First-principles data

tantalum diselenide (TaSe$_{2}$) (P6$_{3}$/mmc), 2D sheet, 1 layer by optB86b-vdW => cleaving energy 0.43 J/m²
ordered Pb$_{2}$ZnSe$_{0.5}$Te$_{2.5}$ (Pm) by HSE03 => calculated width of the largest electronic gap close to E$_{F}$ 0.860 eV, calculated energy gap between occupied and unoccupied states 0.860 eV
NbOBrI (C2), sheet, 1 layer by DFT (LDA) => electron affinity χ 4.79 eV
ScNbP$_{2}$Br$_{2}$ (Pm), 2D sheet, 1 layer by PBE+D3(BJ) (remark: doubtful) => ionisation energy 5.75 eV